With r2SCAN, we obtain for a (010)-oriented LuHOSe surface (No. 11) (5.8 Å film) an ionization energy of 5.02 eV. Calculations on a (110)-oriented film of NbRh2Al3 (about 8 Å thick (on the ordered crystal's own axes), with Ti for the outermost Al) with HSE06 yield an electronic density of states near the Fermi level (within about 0.2 eV) of 0.438 states/eV per atom. Calculations on a neutral Ca vacancy in cotunnite-type CaH2 (Pnma) (24-atom cell, Ca-rich) with WC yield an energy of formation of 4.16 eV. Calculations on a (110)-oriented ScRu2Bi surface (No. 225) (9.1 Å film) with PBEsol yield a surface energy per unit area of 1.68 J m⁻². With PBEsol, we obtain for a titanium-for-hafnium substitution (TiHf) in cotunnite HfO2 (1 in 16) a substitution energy of 1.84 eV. With HSE06, we obtain for the (11-20) surface of LiSrP (P63/mmc) (8.7 Å film) a calculated minimum vertical band gap of 1.544 eV. With r2SCAN, we obtain for Ti2Mo2S7Te (P3m1) an electronic density of states near the Fermi level (within about 0.4 eV) of 0.300 states/eV per atom, a spin polarisation near the Fermi level of 25.29 % and a largest on-site spin moment of 0.491 Bohr magnetons. With BEEF-vdW, we obtain for FePtNi2 (No. 139) a magnetization M of 1.13 Bohr magnetons per atom.